DFT results

Compound, Space group, Theory, Result
TaWMoSi6, Cm, SevenNet-0 (machine-learned potential), shear modulus (Hill average) 63.90 GPa; Young's modulus (Hill average) 173.2 GPa; Poisson's ratio (Hill average) 0.355; longitudinal speed of sound in a polycrystal 5.870 km/s; transverse speed of sound in a polycrystal 2.780 km/s; elastic Debye temperature 386.0 K
ordered In0.5Al0.5N, P3m1, GGA-PBEsol, shear modulus (Hill average) 72.64 GPa; Young's modulus (Hill average) 189.6 GPa; elastic constant C11 262.2 GPa; elastic constant C12 110.5 GPa; elastic constant C13 101.7 GPa
SnHf2O6, C2, GGA-PBEsol, shear modulus (Hill average) 7.97 GPa; Young's modulus (Hill average) 14.34 GPa; Poisson's ratio (Hill average) -0.101; longitudinal speed of sound in a polycrystal 1.792 km/s; transverse speed of sound in a polycrystal 1.324 km/s
Li2H6SeSO10, P1, GGA-PBEsol, shear modulus (Hill average) 9.05 GPa; Young's modulus (Hill average) 23.23 GPa; Poisson's ratio (Hill average) 0.283; longitudinal speed of sound in a polycrystal 3.495 km/s; transverse speed of sound in a polycrystal 1.922 km/s; elastic Debye temperature 297.5 K
ordered Sn0.25Si0.75O2, C2, rigid-ion Morse (force field), shear modulus (Hill average) 21.71 GPa; Young's modulus (Hill average) 37.75 GPa
Pb2TiTaO6, P4/mmm, SevenNet-l3i5 (machine-learned potential), shear modulus (Hill average) 72.33 GPa; Young's modulus (Hill average) 188.0 GPa; elastic constant C11 306.7 GPa; elastic constant C12 103.6 GPa; elastic constant C13 91.07 GPa; elastic constant C33 235.9 GPa
CaCd2As2, P-3m1, GGA-PBE, shear modulus (Hill average) 28.97 GPa; Young's modulus (Hill average) 72.77 GPa; elastic constant C11 98.10 GPa; elastic constant C12 33.95 GPa; elastic constant C13 27.16 GPa
InB2N3, Cmc21, SevenNet-l3i5 (machine-learned potential), shear modulus (Hill average) 77.95 GPa; Young's modulus (Hill average) 210.5 GPa; Poisson's ratio (Hill average) 0.350; longitudinal speed of sound in a polycrystal 7.597 km/s; transverse speed of sound in a polycrystal 3.647 km/s; elastic Debye temperature 599.9 K